Simulation summary

- gaseous ReH3⁻, quartet, anion of: rhenium trihydride: B2GP-PLYP-D3(BJ)//ωB97X-D3(BJ) (remark: the ion may have a lower form) electronic energy of the sextet relative to the quartet 0.32 eV
- formation of Mo(N(CH3)2)F5 and Al(N(CH3)2)2F from MoF6 and Al(N(CH3)2)3 via gas-phase ligand exchange: PBE0-D3(BJ)//ωB97X-D3(BJ) (remark: not checked against measurements) reaction enthalpy at 298 K -117.9 kJ/mol